A (100)-oriented surface of SrHg2In2 (space group I4/mmm) (9.1 Å film) was studied in r2SCAN, where its surface energy σ equals 0.65 J/m^2. Within PBEsol, Co2Ni3Ru (space group P4/mmm) is found to have a lattice parameter a of 2.481 Å, a unit-cell parameter c of 10.70 Å, a density of 9.959 g cm⁻³, an avg. NN distance rNN of 2.466 Å and a Ru–neighbour distance averaged over the 12 closest atoms of 2.546 Å. Cu2CdO4 (space group I41/a) was studied in MACE-MPA-0+D3(BJ) (machine-learned potential), where its enthalpy of formation equals -0.83 eV atom⁻¹. Within r2SCAN, SrAl2S4 (space group I422) is found to have an elastic constant C33 of 130.2 GPa, an elastic constant C44 of 26.32 GPa, a Poisson's ratio (Hill) of 0.237, an isotropic aggregate VP of 5.231 km/s, a speed of sound (shear waves, polycrystal) of 3.069 km/s and a θD from elastic constants of 353.0 K. Within PBEsol, Sb substituting for Se in Ag2CdSiS3Se (space group Cm) (1 in 4) (remark: doubtful) is found to have a total spin moment per cell of 0.500 μ_B and a largest on-site spin moment of 0.109 μ_B. Sc9ZrIn2 (space group P4/mmm) was studied in HSE06, where its enthalpy of formation equals -0.21 eV atom⁻¹. Within HSE06, a (100)-oriented surface of PbO2 (space group C2/m) (7.8 Å film) is found to have a calculated minimum vertical band gap of 1.652 eV. The (001) surface of CsAu2F7 (space group C2/c) (9.4 Å film) was studied in PBEsol, where its calculated energy gap equals 1.96 eV. Neutral Mn on the Ga site (Mn_Ga) in MnRuNiGa (space group F-43m) (32-atom cell, from the pure elements) was studied in PBEsol, where its ΔEf equals 1.36 eV. ZrNiGe2 (space group P4/nmm) was studied in vdW-DF3-opt1, where its density of states within about 0.4 eV of the Fermi energy equals 0.650 states/eV per atom. A (0001)-oriented surface of D019 La3Al (13.4 Å film) was studied in SevenNet-0 (machine-learned potential), where its surface energy σ equals 0.49 J/m^2. A (010)-oriented surface of SrCa2Te3 (space group Immm) (16.1 Å film) was studied in HSE03, where its calculated energy gap equals 2.33 eV. A neutral Co-site vacancy (V_Co) (next to 12 Ni) in Co3Ni7 (space group C2/m) (30-atom cell, Ni-rich) was studied in HSE06 (remark: doubtful: it includes the strain energy of another functional's geometry), where its ΔEf equals 1.34 eV. SrCuP (space group P-6m2) was studied in PBEsol, where its elastic constant C13 equals 34.52 GPa, its elastic constant C33 equals 116.9 GPa, its elastic constant C44 equals 40.23 GPa, its Poisson's ratio (Hill) equals 0.231, its isotropic aggregate VP equals 5.284 km/s and its speed of sound (shear waves, polycrystal) equals 3.127 km/s. Within r2SCAN+rVV10, Si on the P site (Si_P) in K3CaHP2O8 (space group C2/m) (1 in 8) is found to have a calculated largest gap near EF of 5.572 eV and a calculated occupied-unoccupied gap of 0.057 eV. A (010)-oriented surface of BaAuSbSe3 (space group P21/m) (8.1 Å film) was studied in HISS+SOC, where its calculated minimum vertical band gap equals 1.935 eV. Within r2SCAN, a neutral Mg vacancy in BaMgAuZn (space group R3m) (32-atom cell) is found to have a density of states within about 0.4 eV of the Fermi energy of 0.571 states/eV per atom. Within r2SCAN+SOC, W on the Mo site (W_Mo) in Ti6MoFe (space group I4/mmm) (1 in 4) (remark: doubtful: it includes the strain energy of another functional's geometry) is found to have a substitution energy of 0.54 eV. Within LDA, Sn on the Si site (Sn_Si) (next to 2 Ge and 2 Si) in Ge3Si5 (space group P-4m2) (1 in 20) is found to have a calculated largest gap near EF of 0.424 eV and a calculated occupied-unoccupied gap of 0.424 eV. P on the S site (P_S) in TiS2 (space group I41/amd) (1 in 32) was studied in HSE06 (remark: doubtful: the cell isn't fully relaxed), where its calculated occupied-unoccupied gap equals 0.000 eV. Within HSE06, Mg3ZnBi2Sb2N8 (space group P1) is found to have a calculated energy gap of 1.55 eV. Within SCAN+rVV10, a neutral Rh vacancy in RhPdNi2Ge2 (space group P4mm) (24-atom cell, from the pure elements) (remark: doubtful: it includes the strain energy of another functional's geometry) is found to have a ΔEf of 1.29 eV. A (010)-oriented surface of In2SnBr2I2 (space group C2/m) (10.8 Å film) was studied in r2SCAN, where its surface energy σ equals 0.18 J/m^2. The (10-10) surface of Hf2Se (space group P63/mmc) (11.8 Å film) was studied in HSE06 (remark: doubtful: it includes the strain energy of another functional's geometry), where its surface energy σ equals 2.27 J/m^2. A (010)-oriented surface of MgCdSeTe (space group Cc) (13.2 Å film) was studied in PBEsol, where its electron affinity equals 3.96 eV. Within PET-MAD-S 1.6+D3(BJ) (machine-learned potential), LiBi3O4At2 (space group Amm2) is found to have a bulk modulus of 49 GPa. Mg4RhPd2Au (space group R-3m) was studied in r2SCAN, where its atomic volume equals 15.8 A^3/atom. Within r2SCAN, Br on the Se site (Br_Se) (site 2 of 3) in ZnIn2SSe3 (space group P1) (1 in 15) is found to have a lattice parameter a of 5.720 Å, a lattice parameter b of 5.743 Å, a unit-cell parameter c of 7.026 Å, an average bond length at the dopant site (3 nearest neighbors) of 2.763 Å and a ΔV_atom/V_atom of 1.844 %. Ge on the Sb site (Ge_Sb) (site 2 of 5) in Ga2Al4AsSb5 (space group C2) (1 in 15) was studied in r2SCAN+rVV10, where its calculated largest gap near EF equals 0.998 eV and its calculated occupied-unoccupied gap equals 0.000 eV. A neutral Yb vacancy (next to 7 Au, 6 Sn and 1 Yb) in Yb2Au3Sn2 (space group C2/m) (42-atom cell, from the pure elements) was studied in r2SCAN (remark: doubtful), where its ΔEf equals 2.72 eV. A (100)-oriented surface of Zr4N3 (space group I4/mmm) (11.4 Å film) was studied in HSE06, where its calculated energy gap equals 0.00 eV. Within PBEsol, a (100)-oriented surface of ZrMoN (space group P4/nmm) (11.2 Å film) is found to have a WF of 3.38 eV.